Calculated properties

According to PBEsol on r²SCAN geometries, Sb diffusion via vacancies in cubic NiSi₂ (Fm3̄m, no. 225) (on Si's site, paired with a vacancy of Si) (remark: not checked against measurements) has a binding energy of the solute–vacancy pair (positive values mean binding) of 0.73 eV.